DFT results

Ga2Nb3 (space group P4/mbm, No. 127), r2SCAN-optimized geometry by r2SCAN with spin–orbit coupling → ballistic-limit conductance per cross-sectional area, current crossing the (001) plane 0.565 ×10¹⁵ S/m², ballistic-limit conductance per cross-sectional area, current crossing the (100) plane 0.343 ×10¹⁵ S/m², ballistic-limit conductance per cross-sectional area, current crossing the (110) plane 0.327 ×10¹⁵ S/m², ballistic-limit conductance per cross-sectional area, current crossing the (101) plane 0.520 ×10¹⁵ S/m², ballistic-limit conductance per cross-sectional area, current crossing the (111) plane 0.487 ×10¹⁵ S/m²